Simulation summary

When SnCdTl2Te4 [I-42m, no. 121] is calculated with PET-OMat-S (machine-learned potential), the average volume per atom is 43.9 Å3/atom.

We ran DFT-LDA on L12 Pt3Ni (remark: doubtful) and found that its spin polarization near the Fermi level is -38.61 %.

We ran DFT (r2SCAN) on B2PBi [R3m, no. 160] and found that its stiffness matrix element C44 is 81.73 GPa, its νH is 0.177, its polycrystalline longitudinal sound velocity is 5.871 km/s, its speed of sound (shear waves, polycrystal) is 3.676 km/s and its elastic Debye temperature θD is 479.6 K.

When Ga3InPAs3 [R3m, no. 160] is calculated with GAM (remark: without LO-TO splitting), the ω_max(Γ) is 315 1/cm.